Simulation summary

With SOGGA, we obtain for As1 Na1 Sr1 in #216 a Poisson's ratio (Hill) of 0.269, a polycrystalline longitudinal elastic wave velocity vl of 4.023 km s⁻¹, a shear sound speed (polycrystalline) of 2.261 km s⁻¹ and a θD from the mean sound velocity of 240.5 K. With r2SCAN+rVV10, we obtain for Ca1 Ge3 S4 in #6 a Poisson's ratio (Hill) of 0.233. With DFT-HSE06, we obtain for A15 W3Si in Pm-3n a Poisson's ratio (Hill) of 0.280, a polycrystalline longitudinal elastic wave velocity vl of 5.626 km s⁻¹, a shear sound speed (polycrystalline) of 3.111 km s⁻¹ and a θD from the mean sound velocity of 421.0 K. With DFT-PBEsol, we obtain for Np1 O1 in #225 a Poisson's ratio (Hill) of 0.277, a polycrystalline longitudinal elastic wave velocity vl of 4.731 km s⁻¹, a shear sound speed (polycrystalline) of 2.630 km s⁻¹ and a θD from the mean sound velocity of 364.3 K. With DFT-r2SCAN, we obtain for Mn1 Pd3 Pt1 Zn3 in #47 a Poisson's ratio (Hill) of 0.330, a polycrystalline longitudinal elastic wave velocity vl of 4.703 km s⁻¹, a shear sound speed (polycrystalline) of 2.368 km s⁻¹ and a θD from the mean sound velocity of 326.2 K. With DFT-HSE06, we obtain for Hf3 O1 Zr1 in #221 a Poisson's ratio (Hill) of 0.247. Calculations on perovskite CsCaH3 in Pm-3m with vdW-DF yield a Poisson's ratio (Hill) of 0.164, a polycrystalline longitudinal elastic wave velocity vl of 4.103 km s⁻¹, a shear sound speed (polycrystalline) of 2.602 km s⁻¹ and a θD from the mean sound velocity of 311.0 K. With DFT-r2SCAN, we obtain for Ba3 O1 Sc1 in #221 a Poisson's ratio (Hill) of 0.310, a polycrystalline longitudinal elastic wave velocity vl of 3.106 km s⁻¹, a shear sound speed (polycrystalline) of 1.630 km s⁻¹ and a θD from the mean sound velocity of 165.9 K. With HISS, we obtain for Al3 Co2 Si1 in #227 a Poisson's ratio (Hill) of 0.232. With DFT-PBEsol, we obtain for Hf2 Ir1 in #227 a Poisson's ratio (Hill) of 0.373. With DFT-PBEsol, we obtain for Au6 Co2 Pd1 in #12 a Poisson's ratio (Hill) of 0.392, a polycrystalline longitudinal elastic wave velocity vl of 3.762 km s⁻¹, a shear sound speed (polycrystalline) of 1.586 km s⁻¹ and a θD from the mean sound velocity of 214.4 K. With DFT-PBEsol, we obtain for N1 Sc6 Sn2 in #225 a Poisson's ratio (Hill) of 0.281, a polycrystalline longitudinal elastic wave velocity vl of 5.443 km s⁻¹, a shear sound speed (polycrystalline) of 3.002 km s⁻¹ and a θD from the mean sound velocity of 370.3 K. Calculations on Pt4NiCo5 in Cmmm with DFT-PBEsol yield a Poisson's ratio (Hill) of 0.289, a polycrystalline longitudinal elastic wave velocity vl of 5.220 km s⁻¹, a shear sound speed (polycrystalline) of 2.845 km s⁻¹ and a θD from the mean sound velocity of 407.5 K. With DFT-PBEsol, we obtain for Fe1 Mo1 V2 in #51 a Poisson's ratio (Hill) of 0.321, a polycrystalline longitudinal elastic wave velocity vl of 6.683 km s⁻¹, a shear sound speed (polycrystalline) of 3.431 km s⁻¹ and a θD from the mean sound velocity of 490.0 K. Calculations on ScPt4Au in F-43m with DFT-r2SCAN yield a Poisson's ratio (Hill) of 0.334, a polycrystalline longitudinal elastic wave velocity vl of 4.282 km s⁻¹, a shear sound speed (polycrystalline) of 2.141 km s⁻¹ and a θD from the mean sound velocity of 277.8 K. With DFT-r2SCAN, we obtain for Hf2 Ir1 Mn3 Ti2 in #47 (remark: doubtful) a Poisson's ratio (Hill) of 0.292, a polycrystalline longitudinal elastic wave velocity vl of 4.709 km s⁻¹, a shear sound speed (polycrystalline) of 2.552 km s⁻¹ and a θD from the mean sound velocity of 343.8 K.